{"formula": "cubic P4SiSe8", "sg": "#216", "xc": "r2SCAN", "hole effective mass (harmonic mean over directions) [m_0]": 0.451}
{"formula": "LiAlS2", "sg": "R3m", "xc": "PET-MAD-S 1.6 (machine-learned potential)", "isotropic shear modulus μ (Hill approximation) [GPa]": 21.12, "isotropic Young's modulus in the Voigt–Reuss–Hill (VRH) scheme [GPa]": 57.15, "elastic stiffness c11 [GPa]": 144.5, "elastic stiffness c12 [GPa]": 49.37, "elastic stiffness c13 [GPa]": 17.78, "elastic stiffness c33 [GPa]": 130.0}
{"formula": "RuCo2Ni2Si10", "sg": "R3m", "xc": "r2SCAN", "volume [Å³ per atom]": 13.1}
{"formula": "Ca3OTe2", "sg": "P-3m1", "xc": "LDA", "hole effective mass (harmonic mean over directions) [m_0]": 0.332}